Simulation summary

With B3LYP-D4/C-PCM with 12 explicit outer waters, we obtain for the monocation [Al(HO2)(OH)(H2O)4]⁺ in water solution (octahedral, singlet, ligand bound by 1 O, protonated at O; ligand, in any protonation state: peroxide) a mean aluminum–ligand oxygen bond length of 1.884 Å, a mean Al–O(hydroxo) distance of 1.827 Å, an average aluminum–water bond length of 1.955 Å, a number of hydrogen bonds accepted from the solute by outer-shell water molecules of 8 and a number of H-bonds accepted from outer-shell waters of 5.
With B3LYP-D4/C-PCM with 12 explicit outer waters, we obtain for the aqueous species Al(H2PO2)(H2O)5²⁺ (octahedral, singlet, ligand bound by 1 O; ligand, in any protonation state: hypophosphite) a mean aluminum–ligand oxygen bond length of 1.876 Å, an average aluminum–water bond length of 1.913 Å, a number of hydrogen bonds accepted from the solute by outer-shell water molecules of 9 and a number of H-bonds accepted from outer-shell waters of 2.